DFT-r2SCAN gives MgPd4Au3 [I4/mmm] a quadrupole coupling size (Pd) of 38.5 MHz and a highest NQR line (Pd) of 11.4 MHz.